Na4OAt2 in I4/mmm by r2SCAN+rVV10 -> average net Bader charge per Na atom 0.84 e, average net Bader charge per O atom -1.62 e, average net Bader charge per At atom -0.87 e
tetragonal Nb₅Se₄ in #87 by DFT-r2SCAN -> average net Bader charge per Nb atom 0.85 e, average net Bader charge per Se atom -1.07 e